DFT results

At the r²SCAN level, Sc5BN6 (P2/m) shows a calculated bandgap of 0.6 eV.
At the PBEsol level, CsLi2RhCl6 (R-3) (remark: without LO-TO splitting) shows an ω_max(Γ) of 348 cm⁻¹.
At the PBEsol level, Mn8N (Fm-3m) (remark: doubtful) shows a density of states within about 0.2 eV of the Fermi energy of 0.852 states/eV per atom, a spin polarization ratio near the Fermi energy of -29.05 %, a polycrystalline shear modulus in the Voigt-Reuss-Hill approximation of 135.6 GPa, a Young's modulus (Voigt–Reuss–Hill average) of 340.9 GPa, a c11 of 349.0 GPa and a c12 of 176.2 GPa.
According to HSE06, Ag2GaAl2 (P-3m1) has a lowest ω_opt(Γ) (< 0 if imaginary) of 58.05 cm⁻¹.
At the PBEsol level, Hf2CB (P4/nmm) shows a mean atomic volume of 13 Å³/atom.
According to PBEsol, PbSiS4 (I-4) (remark: doubtful) has an ε(0) of 14.
At the HSEsol level, Ga3AlSb4 (Amm2) (+2.4% uniaxial strain along [001], other dimensions held) shows a calculated direct band gap of 0.814 eV, a strain energy per atom of 4.604 meV/atom and a tension-positive uniaxial stress of 2.155 GPa.
According to HSE06, MoMn2O6 (P-31m) has a net magnetic moment μ of 0.9 μ_B/atom.
According to PBEsol, RbTlSn2Cl6 (R3) has an E_f of -1.3 eV per atom.
At the GLLB-SC level, NaAgYInI6 (R3) (+2% biaxial strain in the (0001) plane) shows a calculated bandgap of 3.8 eV.
At the r2SCAN+rVV10 level, TiSn3S5Se3 (P3m1) shows a mean atomic volume of 23 Å³/atom.
According to r2SCAN+rVV10, CoC2N2SeS (Cm) has an average of the 2 shortest interatomic distances from the Co site of 1.967 angstrom.
According to BEEF-vdW, LaPd2Pt2Ag (Imm2) has a mean atomic volume of 19 Å³/atom.
At the PET-OMat-S (machine-learned potential) level, Mo5RuRhAl (Pmm2) shows a lowest ω_opt(Γ) (< 0 if imaginary) of 108.0 cm⁻¹.
At the r²SCAN level, wurtzite beryllium telluride (P6_3mc) shows an a-axis length of 3.989 angstrom, a lattice parameter c of 6.590 angstrom, a mass density of 4.996 g/cc, a ⟨dNN⟩ of 2.449 angstrom and an average distance from Te to its 4 nearest neighbors of 2.452 angstrom. In the lab, BeTe (F-43m) shows a density of 5.09 g/cm³.
At the HSE06 level, AlGaN2 (R-3m) shows a calculated direct band gap of 4.246 eV.